- In5As3S3 (space group Pm), neutral S vacancy (2-fold site), 33-atom cell, from the pure elements: DFT-PBEsol formation energy 1.03 eV